Computed values

crystal; space group; case; method; result
MnPrSi; P4/nmm, no. 129; -; r2SCAN meta-GGA; mass density 5.78 g/cm3
Ga2BeI4; P21, no. 4; -; r2SCAN+rVV10; heat of formation -0.43 eV/atom
BiSbBr4Cl2; C2, no. 5; -; r2SCAN meta-GGA; electronic dielectric constant 4.43
Pd2YSr; P4/mmm, no. 123; interstitial H; r2SCAN meta-GGA; "binding energy of an extra hydrogen atom to the host lattice 0.57 eV; effective volume of one added hydrogen atom 1.7 Å3; M_tot(host cell + one H atom) − M_tot(host cell) 0.00 μ_B"